Computed values

Formula & System & Theory & Remark & Result \\
\hline
reaction Cu(iPr-amd)* → Cu* + iPr-amd* on Al-terminated θ-CuAl2(001) & iPr-amd: N,N'-diisopropylacetamidinate & harmonic transition-state theory on RPBE//rev-vdW-DF2 & the surface itself rearranges; the saddle has no imaginary mode on a rigid slab & log10 of the site-normalized backward rate constant in s⁻¹ at unit coverages, 300 °C 6.1 \\
MoO₂I* dissociation to MoO₂* + I* over the hexagonal MoSi₂(101̄1) surface with Si termination & - & harmonic transition-state theory on RPBE//rev-vdW-DF2 & the surface itself rearranges; the barrier may be too low, as DFT didn't follow the whole path & log10 of the site-normalized backward rate constant in s⁻¹ at unit coverages, 300 °C 7.5 \\
Si₂H₆* dissociation to 2 SiH₃* on Mo(110) pre-covered with 5.3 Cl atoms/nm² & 1.12 nm² cell & harmonic transition-state theory on r2SCAN+rVV10//rev-vdW-DF2 & the same calculation in rev-vdW-DF2 missed its lab check on clean surfaces' barriers; the layer rearranges into a higher form than its reference, and a lower one may exist & log10 of the site-normalized backward rate constant in s⁻¹ at unit coverages, 300 °C -0.2; base-10 logarithm of the reaction probability per incident gas molecule at 300 °C, if not blocked by the layer 0.0 \\
the reaction SiCl(CH3)3* → Si(CH3)3* + Cl* on Ru(0001) & - & harmonic transition-state theory on RPBE//rev-vdW-DF2 & - & log10 of the site-normalized backward rate constant in s⁻¹ at unit coverages, 300 °C 1.0; reactive sticking coefficient at 300 °C (log10) -14.2 \\